| formula | system | functional | remark | result |
|---|---|---|---|---|
| monoclinic zirconia | (Hᵢ–Y(Zr)) defect complex, q = -1, S = 1/2, approximately C1 symmetry | DD-PBE0 on HSE06 geometries | this charge is never the stable one | summed spin population Σρ(H) 0.01 electrons; summed spin population Σρ(O) 0.30 electrons; summed spin population Σρ(Y) 0.00 electrons; summed spin population Σρ(Zr) 0.69 electrons |
| C-type yttrium oxide | (Hᵢ–N(O)) defect complex, q = +1, S = 1/2, approximately C1 symmetry | DD-PBE0 on HSE06 geometries | this charge is never the stable one | summed spin population Σρ(H) 0.05 electrons; summed spin population Σρ(N) 0.74 electrons; summed spin population Σρ(O) 0.18 electrons; summed spin population Σρ(Y) 0.03 electrons |